Relaxed structures from a DFT study of Au on Ga's site at the Ga core of the Lomer edge dislocation in GaAs (F-43m)

They can include metastable forms and reference structures, such as a clean host or a free molecule. Learned potentials proposed many of the starting structures, and made any amorphous part.

The defect in the dipole's cell (As280AuGa279, charge -1, net moment 1 μB), relaxed in r2SCAN:
560
Lattice="19.9079 -20.1493 -2.0116 19.9108 20.1493 1.9971 0 0 16.0337" pbc="T T T"
Ga 19.94 -18.009 -0.007
As 22.032 -16.58 -0.008
As 18.066 -16.514 -0.007
Ga 20.439 -12.253 -0.007
Ga 24.436 -12.308 -0.009
Ga 16.544 -12.14 -0.006
Ga 12.63 -11.974 -0.004
As 26.518 -10.905 -0.01
As 18.531 -10.754 -0.006
As 22.458 -10.824 -0.009
As 10.616 -10.668 -0.003
As 14.637 -10.674 -0.005
Ga 8.628 -6.661 -0.001
Ga 12.594 -6.662 -0.004
Ga 16.491 -6.554 -0.005
Ga 20.365 -6.476 -0.008
Ga 24.377 -6.476 -0.009
Ga 28.468 -6.389 -0.01
Ga 32.583 -6.385 -0.011
As 10.611 -5.349 0
As 6.725 -5.209 0
As 14.498 -5.211 -0.003
As 18.353 -5.033 -0.007
As 22.319 -5.03 -0.008
As 26.357 -4.981 -0.01
As 34.692 -4.979 -0.012
As 30.524 -4.861 -0.011
Ga 9.358 -1.176 0.005
Ga 11.805 -1.2 0.002
Ga 5.57 -0.812 -0.028
Ga 15.667 -0.807 -0.007
Ga 1.535 -0.744 -0.002
Ga 19.69 -0.74 -0.008
Ga 23.728 -0.7 -0.009
Ga 37.318 -0.7 -0.014
Ga 27.818 -0.624 -0.01
Ga 33.23 -0.624 -0.012
As 19.543 -19.41 1.998
Ga 22.257 -15.153 1.992
Ga 18.29 -15.098 1.996
As 24.357 -13.766 1.991
As 20.329 -13.678 1.996
As 16.475 -13.518 1.999
Ga 18.527 -9.358 1.997
Ga 22.455 -9.375 1.994
Ga 26.502 -9.412 1.991
Ga 10.614 -9.323 2
Ga 14.624 -9.326 1.999
As 8.606 -8.008 2.001
As 12.622 -8.008 1.999
As 16.576 -7.927 1.998
As 20.472 -7.902 1.996
As 24.466 -7.938 1.994
As 28.512 -7.887 1.993
Ga 10.607 -4.006 2
Ga 6.833 -3.834 2.001
Ga 14.373 -3.842 1.999
Ga 18.153 -3.617 1.997
Ga 22.128 -3.597 1.996
Ga 26.22 -3.525 1.994
Ga 34.829 -3.523 1.992
Ga 30.525 -3.367 1.993
As 8.785 -2.488 1.998
As 12.427 -2.487 2
As 5.109 -2.188 2.002
As 16.107 -2.203 1.997
As 20.048 -2.147 1.997
As 24.059 -2.12 1.996
As 36.987 -2.12 1.991
As 28.222 -2.027 1.994
As 32.825 -2.027 1.992
Ga 13.083 1.962 1.998
Ga 4.043 2.078 2.004
Au 8.46 2.072 2.008
Ga 17.201 2.107 1.997
Ga 21.203 2.146 1.996
Ga 25.134 2.205 1.996
Ga 35.918 2.204 1.99
Ga 28.793 2.681 1.994
Ga 32.258 2.68 1.992
As 10.765 3.149 2
As 6.236 3.372 2.005
As 15.041 3.479 1.999
As 19.119 3.587 1.997
As 23.078 3.637 1.996
As 26.773 3.934 1.994
As 34.279 3.933 1.992
As 30.526 4.278 1.993
Ga 8.609 7.683 2.001
Ga 12.654 7.719 2
Ga 16.721 7.867 1.999
Ga 20.71 7.902 1.997
Ga 24.601 8.011 1.995
Ga 28.513 8.175 1.994
As 10.621 9.228 2.001
As 14.644 9.272 2
As 18.696 9.339 1.999
As 22.615 9.4 1.996
As 26.506 9.475 1.995
Ga 24.645 13.597 1.995
Ga 16.768 13.682 1.999
Ga 20.776 13.677 1.998
As 18.823 15.123 1.998
As 22.782 15.116 1.999
Ga 19.945 -18.007 4
As 22.037 -16.571 4
As 18.069 -16.513 4.002
Ga 20.439 -12.253 3.999
Ga 24.435 -12.302 3.992
Ga 16.543 -12.139 4.002
Ga 12.63 -11.974 4.003
As 26.517 -10.902 3.995
As 18.531 -10.753 4.001
As 22.456 -10.822 3.997
As 10.616 -10.668 4.004
As 14.637 -10.674 4.002
Ga 8.629 -6.661 4.004
Ga 12.594 -6.662 4.002
Ga 16.491 -6.554 4.001
Ga 20.365 -6.476 3.999
Ga 24.377 -6.477 3.998
Ga 28.468 -6.389 3.997
Ga 32.582 -6.386 3.997
As 10.611 -5.349 4
As 6.726 -5.209 4.002
As 14.498 -5.21 4.001
As 18.354 -5.033 4
As 22.319 -5.031 4
As 26.357 -4.982 3.998
As 34.692 -4.979 3.997
As 30.524 -4.861 3.997
Ga 9.36 -1.175 3.991
Ga 11.805 -1.199 3.996
Ga 5.569 -0.81 4.032
Ga 15.668 -0.807 4.002
Ga 1.535 -0.744 4.011
Ga 19.69 -0.74 4.001
Ga 23.728 -0.7 4
Ga 37.318 -0.7 3.995
Ga 27.818 -0.624 3.998
Ga 33.23 -0.624 3.996
As 13.487 0.546 3.993
As 7.683 0.569 3.982
As 3.658 0.677 4.01
As 17.559 0.696 4
As 21.59 0.743 4.001
As 25.624 0.815 4
As 35.423 0.816 3.995
As 29.281 1.343 3.998
As 31.768 1.342 3.997
Ga 10.684 4.626 3.996
Ga 6.414 4.849 3.983
Ga 14.853 4.917 4.005
Ga 18.897 5.01 4.002
Ga 22.858 5.054 4.001
Ga 26.683 5.307 3.999
Ga 34.372 5.307 3.996
Ga 30.528 5.579 3.997
As 8.599 6.171 3.997
As 12.688 6.236 4.017
As 16.813 6.418 4.005
As 20.824 6.479 4.002
As 24.67 6.633 3.999
As 28.519 6.839 3.998
As 32.536 6.839 3.997
Ga 10.62 10.732 4.003
Ga 14.65 10.757 4.005
Ga 18.693 10.784 4.003
Ga 22.616 10.796 4
Ga 26.516 10.824 3.999
As 16.683 12.223 4.004
As 24.566 12.224 3.999
As 12.631 12.267 4.004
As 20.672 12.252 4.001
Ga 22.991 16.538 4.001
Ga 19.013 16.556 4.003
As 21.087 18 4.001
As 19.548 -19.407 6.006
Ga 18.288 -15.096 6.005
Ga 22.254 -15.147 6.003
As 20.326 -13.674 6.005
As 24.344 -13.745 6.003
As 16.474 -13.517 6.007
Ga 18.527 -9.358 6.005
Ga 22.454 -9.373 6.002
Ga 26.502 -9.411 6
Ga 10.615 -9.323 6.007
Ga 14.624 -9.327 6.006
As 8.606 -8.008 6.007
As 12.623 -8.008 6.005
As 16.576 -7.927 6.005
As 20.471 -7.901 6.004
As 24.466 -7.938 6.002
As 28.511 -7.886 6.002
Ga 10.609 -4.009 5.998
Ga 6.84 -3.848 6.008
Ga 14.374 -3.845 6.004
Ga 18.155 -3.62 6.005
Ga 22.129 -3.598 6.004
Ga 26.22 -3.526 6.003
Ga 34.828 -3.523 6.001
Ga 30.524 -3.367 6.002
As 8.784 -2.491 6.003
As 12.429 -2.489 5.996
As 5.097 -2.222 6.018
As 16.108 -2.206 6.003
As 20.049 -2.148 6.005
As 24.059 -2.121 6.004
As 36.986 -2.12 5.999
As 28.222 -2.027 6.003
As 32.824 -2.027 6.001
Ga 8.143 1.841 6.005
Ga 13.037 1.918 6.001
Ga 4.046 2.088 6.006
Ga 17.18 2.101 6.004
Ga 21.193 2.146 6.005
Ga 25.13 2.205 6.004
Ga 35.92 2.205 5.999
Ga 28.792 2.681 6.002
Ga 32.258 2.68 6.001
As 10.617 3.088 5.998
As 6.235 3.449 6.016
As 14.996 3.466 6.006
As 19.102 3.584 6.006
As 23.071 3.637 6.005
As 26.77 3.933 6.003
As 34.279 3.933 6.001
As 30.525 4.278 6.002
Ga 8.605 7.686 5.995
Ga 12.655 7.726 6.013
Ga 16.72 7.868 6.009
Ga 20.709 7.903 6.006
Ga 24.6 8.011 6.004
Ga 28.513 8.175 6.002
As 10.619 9.229 6.008
As 14.644 9.275 6.014
As 18.696 9.339 6.008
As 22.615 9.4 6.004
As 26.506 9.475 6.003
Ga 24.645 13.597 6.003
Ga 16.768 13.682 6.009
Ga 20.776 13.677 6.005
As 18.822 15.123 6.006
As 22.782 15.116 6.002
Ga 19.946 -18.006 8.01
As 22.039 -16.569 8.009
As 18.07 -16.513 8.01
Ga 20.436 -12.251 8.009
Ga 24.43 -12.292 8.008
Ga 16.542 -12.138 8.011
Ga 12.629 -11.973 8.012
As 26.513 -10.897 8.007
As 18.529 -10.751 8.01
As 22.452 -10.817 8.008
As 10.615 -10.667 8.012
As 14.635 -10.672 8.011
Ga 8.633 -6.666 8.011
Ga 12.595 -6.664 8.008
Ga 16.492 -6.556 8.009
Ga 20.366 -6.477 8.009
Ga 24.378 -6.478 8.008
Ga 28.467 -6.389 8.007
Ga 32.58 -6.386 8.006
As 10.613 -5.35 8.005
As 6.727 -5.218 8.01
As 14.5 -5.213 8.008
As 18.355 -5.035 8.009
As 22.319 -5.032 8.009
As 26.356 -4.982 8.007
As 34.69 -4.979 8.005
As 30.523 -4.861 8.006
Ga 9.388 -1.232 8.016
Ga 11.825 -1.229 8.011
Ga 5.539 -0.835 8.02
Ga 15.672 -0.816 8.009
Ga 1.536 -0.746 8.016
Ga 19.69 -0.742 8.009
Ga 23.727 -0.701 8.008
Ga 37.32 -0.7 8.003
Ga 27.818 -0.624 8.007
Ga 33.231 -0.624 8.005
As 7.726 0.517 8.038
As 13.481 0.535 8.007
As 3.668 0.69 8.017
As 17.555 0.696 8.009
As 21.587 0.744 8.009
As 25.623 0.816 8.009
As 35.425 0.817 8.003
As 29.281 1.343 8.006
As 31.768 1.342 8.005
Ga 10.623 4.612 8
Ga 6.399 4.896 8.011
Ga 14.834 4.908 8.009
Ga 18.887 5.009 8.01
Ga 22.853 5.054 8.009
Ga 26.681 5.308 8.007
Ga 34.371 5.307 8.005
Ga 30.526 5.579 8.006
As 8.584 6.197 8.011
As 12.655 6.21 8.01
As 16.799 6.411 8.011
As 20.817 6.478 8.009
As 24.667 6.633 8.008
As 28.517 6.839 8.007
As 32.535 6.84 8.005
Ga 10.617 10.733 8.011
Ga 14.65 10.758 8.016
Ga 18.692 10.784 8.011
Ga 22.615 10.794 8.008
Ga 26.517 10.823 8.007
As 16.682 12.224 8.014
As 24.566 12.222 8.005
As 12.629 12.267 8.013
As 20.672 12.251 8.008
Ga 22.973 16.518 8.015
Ga 19.01 16.554 8.011
As 21.084 17.997 8.011
As 19.548 -19.407 10.014
Ga 18.288 -15.096 10.014
Ga 22.254 -15.147 10.015
As 20.325 -13.674 10.013
As 24.344 -13.745 10.013
As 16.474 -13.517 10.015
Ga 18.526 -9.357 10.015
Ga 22.454 -9.374 10.015
Ga 26.502 -9.411 10.015
Ga 10.616 -9.323 10.017
Ga 14.623 -9.324 10.016
As 8.608 -8.007 10.018
As 12.621 -8.005 10.016
As 16.575 -7.926 10.015
As 20.471 -7.902 10.014
As 24.466 -7.939 10.013
As 28.511 -7.886 10.011
Ga 10.617 -4.028 10.017
Ga 6.84 -3.862 10.018
Ga 14.382 -3.855 10.016
Ga 18.157 -3.622 10.014
Ga 22.129 -3.599 10.013
Ga 26.22 -3.526 10.011
Ga 34.828 -3.523 10.009
Ga 30.524 -3.367 10.01
As 8.791 -2.519 10.015
As 12.436 -2.505 10.017
As 5.106 -2.225 10.02
As 16.11 -2.208 10.014
As 20.049 -2.148 10.014
As 24.059 -2.12 10.013
As 36.987 -2.12 10.008
As 28.222 -2.027 10.011
As 32.825 -2.027 10.009
Ga 8.175 1.901 10.019
Ga 13.046 1.908 10.015
Ga 4.049 2.091 10.021
Ga 17.178 2.1 10.014
Ga 21.192 2.146 10.013
Ga 25.129 2.205 10.013
Ga 35.921 2.206 10.007
Ga 28.792 2.681 10.011
Ga 32.258 2.681 10.009
As 10.617 3.101 10.017
As 6.235 3.463 10.02
As 14.993 3.467 10.015
As 19.099 3.584 10.014
As 23.069 3.637 10.013
As 26.77 3.933 10.011
As 34.28 3.933 10.009
As 30.525 4.278 10.01
Ga 8.603 7.698 10.019
Ga 12.638 7.708 10.017
Ga 16.713 7.864 10.015
Ga 20.706 7.902 10.013
Ga 24.599 8.011 10.012
Ga 28.512 8.175 10.011
As 10.617 9.231 10.017
As 14.633 9.264 10.016
As 18.69 9.336 10.014
As 22.613 9.399 10.012
As 26.506 9.475 10.011
Ga 24.645 13.59 10.01
Ga 16.768 13.683 10.016
Ga 20.77 13.67 10.016
As 18.822 15.123 10.015
As 22.777 15.104 10.016
Ga 19.945 -18.007 12.02
As 22.037 -16.571 12.017
As 18.069 -16.513 12.018
Ga 20.438 -12.252 12.019
Ga 24.435 -12.303 12.025
Ga 16.543 -12.138 12.019
Ga 12.63 -11.973 12.02
As 26.517 -10.903 12.019
As 18.53 -10.752 12.019
As 22.456 -10.822 12.019
As 10.616 -10.667 12.022
As 14.636 -10.673 12.02
Ga 8.633 -6.666 12.024
Ga 12.595 -6.664 12.024
Ga 16.492 -6.556 12.021
Ga 20.366 -6.477 12.018
Ga 24.378 -6.477 12.017
Ga 28.468 -6.389 12.016
Ga 32.582 -6.386 12.014
As 10.613 -5.35 12.028
As 6.726 -5.219 12.025
As 14.5 -5.213 12.024
As 18.354 -5.035 12.019
As 22.319 -5.031 12.017
As 26.357 -4.982 12.016
As 34.691 -4.979 12.013
As 30.523 -4.861 12.014
Ga 9.388 -1.233 12.016
Ga 11.825 -1.228 12.021
Ga 5.539 -0.835 12.02
Ga 15.672 -0.816 12.019
Ga 1.537 -0.746 12.026
Ga 19.689 -0.741 12.018
Ga 23.727 -0.7 12.017
Ga 37.32 -0.7 12.012
Ga 27.818 -0.624 12.015
Ga 33.231 -0.623 12.013
As 7.726 0.517 12
As 13.48 0.535 12.024
As 3.668 0.69 12.026
As 17.555 0.696 12.018
As 21.587 0.744 12.017
As 25.623 0.816 12.017
As 35.426 0.817 12.011
As 29.281 1.343 12.015
As 31.768 1.342 12.014
Ga 10.623 4.611 12.036
Ga 6.399 4.896 12.03
Ga 14.834 4.908 12.022
Ga 18.887 5.009 12.018
Ga 22.853 5.055 12.017
Ga 26.681 5.308 12.015
Ga 34.37 5.308 12.013
Ga 30.526 5.579 12.014
As 8.584 6.196 12.026
As 12.655 6.21 12.023
As 16.799 6.412 12.019
As 20.817 6.478 12.018
As 24.667 6.633 12.016
As 28.517 6.84 12.015
As 32.534 6.84 12.013
Ga 10.617 10.733 12.024
Ga 14.649 10.758 12.017
Ga 18.689 10.78 12.018
Ga 22.615 10.793 12.016
Ga 26.518 10.823 12.015
As 16.681 12.222 12.018
As 20.669 12.245 12.017
As 24.567 12.221 12.015
As 12.629 12.267 12.021
Ga 22.973 16.517 12.018
Ga 19.011 16.553 12.02
As 21.088 17.999 12.018
As 19.543 -19.41 14.022
Ga 22.257 -15.153 14.026
Ga 18.289 -15.097 14.023
As 24.358 -13.767 14.025
As 20.329 -13.677 14.022
As 16.475 -13.517 14.023
Ga 18.527 -9.358 14.024
Ga 22.455 -9.375 14.022
Ga 26.502 -9.412 14.023
Ga 10.615 -9.323 14.027
Ga 14.625 -9.327 14.025
As 8.607 -8.008 14.029
As 12.623 -8.009 14.027
As 16.576 -7.927 14.025
As 20.472 -7.902 14.023
As 24.466 -7.939 14.021
As 28.512 -7.887 14.02
Ga 10.609 -4.01 14.035
Ga 6.838 -3.848 14.027
Ga 14.374 -3.846 14.027
Ga 18.155 -3.62 14.022
Ga 22.128 -3.598 14.021
Ga 26.22 -3.525 14.02
Ga 34.828 -3.523 14.017
Ga 30.525 -3.367 14.019
As 8.783 -2.493 14.028
As 12.429 -2.49 14.036
As 5.095 -2.223 14.021
As 16.108 -2.206 14.025
As 20.048 -2.148 14.022
As 24.059 -2.12 14.021
As 36.986 -2.12 14.016
As 28.222 -2.027 14.019
As 32.824 -2.027 14.017
Ga 8.141 1.837 14.034
Ga 13.036 1.919 14.029
Ga 4.047 2.088 14.037
Ga 17.18 2.101 14.023
Ga 21.193 2.146 14.021
Ga 25.13 2.205 14.021
Ga 35.92 2.205 14.016
Ga 28.792 2.681 14.019
Ga 32.258 2.681 14.018
As 10.616 3.088 14.037
As 6.236 3.448 14.024
As 14.996 3.466 14.025
As 19.102 3.584 14.022
As 23.071 3.637 14.021
As 26.77 3.933 14.019
As 34.279 3.933 14.017
As 30.525 4.278 14.018
Ga 8.605 7.685 14.042
Ga 12.655 7.726 14.02
Ga 16.719 7.867 14.022
Ga 20.709 7.903 14.021
Ga 24.601 8.012 14.02
Ga 28.513 8.175 14.019
As 10.619 9.229 14.028
As 14.644 9.275 14.019
As 18.695 9.338 14.023
As 22.615 9.4 14.021
As 26.507 9.476 14.02
Ga 24.644 13.589 14.021
Ga 16.766 13.68 14.023
Ga 20.77 13.669 14.021
As 18.821 15.121 14.022
As 22.777 15.103 14.019
As 13.486 0.545 16.036
As 3.659 0.675 16.032
As 17.559 0.697 16.027
As 21.59 0.743 16.025
As 25.624 0.815 16.025
As 35.423 0.816 16.02
As 29.28 1.343 16.023
As 31.768 1.342 16.022
Ga 10.685 4.626 16.039
Ga 14.853 4.916 16.026
Ga 18.897 5.01 16.026
Ga 22.858 5.055 16.026
Ga 26.684 5.308 16.024
Ga 34.372 5.307 16.021
Ga 30.528 5.579 16.023
As 8.599 6.17 16.04
As 12.688 6.237 16.017
As 16.814 6.417 16.025
As 20.824 6.479 16.026
As 24.671 6.634 16.024
As 28.519 6.84 16.023
As 32.536 6.84 16.022
Ga 10.62 10.732 16.032
Ga 14.65 10.757 16.028
Ga 18.692 10.783 16.028
Ga 22.615 10.794 16.026
Ga 26.517 10.823 16.025
As 16.682 12.222 16.028
As 24.566 12.222 16.026
As 12.631 12.267 16.029
As 20.672 12.251 16.028
Ga 22.972 16.517 16.02
Ga 19.009 16.553 16.027
As 21.084 17.996 16.025
As 7.683 0.57 16.06
Ga 6.415 4.846 16.059
